V4O7F5 [No. 1] by r2SCAN+U and HSE06 → electronic permittivity 4.03, ionic permittivity 13.8, refractive index 2.01, birefringence 0.234, reflectance below the gap 0.112, electronic polarisability 23.7 Å³ per formula unit
SrCrF4 (strontium chromium fluoride) [No. 140], at a temperature of 600 K by r2SCAN+U → lattice thermal conductivity 1.9 W/(m K), isotopically pure lattice thermal conductivity 1.9 W/(m K), lattice thermal conductivity in 100 nm grains 1.6 W/(m K), lattice thermal diffusivity 0.71 mm²/s, isochoric heat capacity 2.72 MJ/(m³ K), heat capacity weighted anharmonic linewidth percent of frequency 7.7